{"compound": "Nb2GaLuO8", "space_group": "#8", "method": "DFT-r2SCAN", "highest zone-centre vibration of the computed cell [cm⁻¹]": 899.5, "energy of mixing from GaNbO4 and LuNbO4 in the C2/m structure [meV/atom]": 41.70}
{"compound": "Pb4SeS2Te", "space_group": "Cmmm", "method": "DFT-HSE06", "highest zone-centre vibration of the computed cell [cm⁻¹]": 193.5}
{"compound": "TaV3O10", "space_group": "P1", "method": "DFT-r2SCAN", "highest zone-centre vibration of the computed cell [cm⁻¹]": 989.5, "energy of mixing from Ta2O5 and V2O5 in the C2/c structure [meV/atom]": 6.796}
{"compound": "ScZrSi2As2", "space_group": "P4mm", "method": "PET-MAD-S 1.6 (machine-learned potential)", "highest zone-centre vibration of the computed cell [cm⁻¹]": 303.9}
{"compound": "Zn6SeO5", "space_group": "#157", "method": "DFT-r2SCAN", "highest zone-centre vibration of the computed cell [cm⁻¹]": 527.1, "energy of mixing from ZnO and ZnSe in the P63mc structure [meV/atom]": 67.20}
{"compound": "In4GaSb3Te3", "space_group": "Pmm2", "method": "DFT-r2SCAN", "highest zone-centre vibration of the computed cell [cm⁻¹]": 209.4, "energy of mixing from Ga5Sb3Te3 and In5Sb3Te3 in the Pmm2 structure [meV/atom]": -2.178}
{"compound": "GaIn2BP3Sb", "space_group": "#38", "method": "DFT-HSE06", "highest zone-centre vibration of the computed cell [cm⁻¹]": 597.1, "energy of mixing from In3BP3Sb and Ga3BP3Sb in the Amm2 structure [meV/atom]": 30.41}
{"compound": "SnPb4S3TeSe", "space_group": "#44", "method": "PET-OMat-S (machine-learned potential)", "highest zone-centre vibration of the computed cell [cm⁻¹]": 208.5}
{"compound": "LiNaK2SSe", "space_group": "#25", "method": "DFT-r2SCAN", "highest zone-centre vibration of the computed cell [cm⁻¹]": 323.7, "energy of mixing from K2Li2SSe and K2Na2SSe in the P4mm structure [meV/atom]": 25.18}
{"compound": "AgGe2P3", "space_group": "#8", "method": "MACE-MPA-0 (machine-learned potential)", "highest zone-centre vibration of the computed cell [cm⁻¹]": 309.6}
{"compound": "BiFr2P2", "space_group": "#69", "method": "PET-MAD-S 1.6 (machine-learned potential)", "highest zone-centre vibration of the computed cell [cm⁻¹]": 495.5}
{"compound": "InAl2GaBAs5", "space_group": "Cm", "method": "DFT-HSE06", "highest zone-centre vibration of the computed cell [cm⁻¹]": 604.1, "energy of mixing from InAl2B2As5 and InAl2Ga2As5 in the Imm2 structure [meV/atom]": 18.09}
{"compound": "lithium thioantimonate", "space_group": "#121", "method": "DFT-r2SCAN", "highest zone-centre vibration of the computed cell [cm⁻¹]": 380.0}
{"compound": "AsTeCl", "space_group": "#12", "method": "r2SCAN+D3(BJ)", "highest zone-centre vibration of the computed cell [cm⁻¹]": 241.3}
{"compound": "α-tantalum hemicarbide", "space_group": "#164", "method": "MACE-MPA-0 (machine-learned potential)", "highest zone-centre vibration of the computed cell [cm⁻¹]": 632.5}
{"compound": "L12 CuPt3", "method": "HISS", "highest zone-centre vibration of the computed cell [cm⁻¹]": 226.0}
{"compound": "CsKMnF2Cl4", "space_group": "I-4m2", "method": "MACE-MPA-0 (machine-learned potential)", "highest zone-centre vibration of the computed cell [cm⁻¹]": 601.8}
{"compound": "CsK3GaI5", "space_group": "P1", "method": "DFT-r2SCAN", "highest zone-centre vibration of the computed cell [cm⁻¹]": 117.2, "energy of mixing from K4GaI5 and Cs4GaI5 in the I4 structure [meV/atom]": 11.88}
{"compound": "Al2Te5", "space_group": "#87", "method": "DFT-PBEsol", "highest zone-centre vibration of the computed cell [cm⁻¹]": 335.6}
{"compound": "CaFeOS", "space_group": "P21", "system": "+2.4% biaxial strain in the (100) plane, other dimensions held", "method": "DFT-PBEsol", "highest zone-centre vibration of the computed cell [cm⁻¹]": 549.4, "largest spin moment on one atom [μB]": 2.842, "energy relative to the unstrained cell [meV/atom]": 10.00, "mean in-plane stress, positive in tension [GPa]": 3.822}
{"compound": "Be4SeS3", "space_group": "#38", "method": "DFT-r2SCAN", "highest zone-centre vibration of the computed cell [cm⁻¹]": 609.0, "energy of mixing from BeS and BeSe in the P42/mnm structure [meV/atom]": 11.17}
{"compound": "Pt2RbKCs2C4", "space_group": "#8", "method": "DFT-HSE06", "remark": "doubtful: differences from other cells or methods may come from unequal k-meshes, smearings or other settings", "highest zone-centre vibration of the computed cell [cm⁻¹]": 1893}
{"compound": "RhLi3O4", "space_group": "#65", "system": "-2% biaxial strain in the (010) plane", "method": "revPBE0", "highest zone-centre vibration of the computed cell [cm⁻¹]": 709.5, "largest spin moment on one atom [μB]": 0.992, "energy relative to the unstrained cell [meV/atom]": 3.769, "mean in-plane stress, positive in tension [GPa]": -3.493}
{"compound": "AuSI", "space_group": "P-1", "method": "rVV10", "remark": "doubtful: it relaxed to a cell whose proportions differ from the given one's by over 8%", "highest zone-centre vibration of the computed cell [cm⁻¹]": 358.8}
{"compound": "Al8Hg3Cu", "space_group": "#221", "method": "DFT-r2SCAN", "highest zone-centre vibration of the computed cell [cm⁻¹]": 339.6}
{"compound": "KCsGeCl6", "space_group": "#216", "method": "r2SCAN+D3(BJ)-ATM", "highest zone-centre vibration of the computed cell [cm⁻¹]": 307.9, "energy of mixing from K2GeCl6 and Cs2GeCl6 in the I4/m structure [meV/atom]": 9.198}
{"compound": "AuAsSe4", "space_group": "P-1", "method": "r2SCAN+D3(BJ)", "highest zone-centre vibration of the computed cell [cm⁻¹]": 316.4}
{"compound": "In2Ag2TiZr", "space_group": "#115", "method": "WC", "highest zone-centre vibration of the computed cell [cm⁻¹]": 221.0, "energy of mixing from ZrAgIn and TiAgIn in the F-43m structure [meV/atom]": 9.236}
{"compound": "VCd2O4", "space_group": "#12", "method": "DFT-r2SCAN", "highest zone-centre vibration of the computed cell [cm⁻¹]": 706.0, "largest spin moment on one atom [μB]": 0.871}
{"compound": "barium tin oxide", "space_group": "#74", "method": "DFT (LDA)", "highest zone-centre vibration of the computed cell [cm⁻¹]": 754.5}
{"compound": "Ag4TiGeS6", "space_group": "P1", "method": "DFT-HSE06", "highest zone-centre vibration of the computed cell [cm⁻¹]": 458.2, "energy of mixing from Ag2GeS3 and Ag2TiS3 in the Cc structure [meV/atom]": -3.388}
{"compound": "BeAu2SiSe4", "space_group": "I-42m", "method": "DFT-PBEsol", "highest zone-centre vibration of the computed cell [cm⁻¹]": 495.0}